Simulation summary

1. ErBO3 (space group C2/c): r2SCAN effective mass of holes along c* 1.4 m0, effective mass of holes in the b direction 7.8 m0, hole effective mass along the a axis 16 m0
2. Sr3Ir2O7 (space group P2/c): r2SCAN hole eff. mass (c direction) 0.61 m0, effective mass of holes in the b direction 0.69 m0
3. NbH<sub>10</sub>C<sub>4</sub>OS<sub>2</sub>Cl<sub>3</sub> (space group P1, No. 1): r²SCAN+rVV10 hole eff. mass (16° from [110]) 3.9 m0, hole eff. mass (17° from [1−10]) 14 m0, hole eff. mass (11° from ab-plane normal) 48 m0
4. ZrNaKCl<sub>6</sub> (space group P-31c, No. 163): r²SCAN+rVV10 effective hole mass parallel to the ab plane 27 m0, hole eff. mass (c direction) 7.2 m0
5. Cs3LaU2O9 (space group P-3m1): r2SCAN effective hole mass parallel to the ab plane 1.2 m0, hole eff. mass (c direction) 1.2 m0
6. Cr<sub>2</sub>Ca<sub>3</sub>H<sub>12</sub> (space group P-3m1, No. 164): r2SCAN effective hole mass parallel to the ab plane 16 m0, hole eff. mass (c direction) 22 m0
7. C<sub>16</sub>H<sub>10</sub>Br<sub>2</sub>O<sub>3</sub> (space group P-1, No. 2): r²SCAN+rVV10 hole effective mass at 16° from the normal to the ac plane 7.0 m0, m<sub>h</sub>* (14° from a) 33 m0
8. AgYSrSe<sub>3</sub> (space group P2<sub>1</sub>/m, No. 11): r²SCAN+rVV10 effective mass of holes in the b direction 0.34 m0, hole mass 4° off the bc-plane normal 2.4 m0, hole effective mass at 4 degrees from the crystallographic c direction 10 m0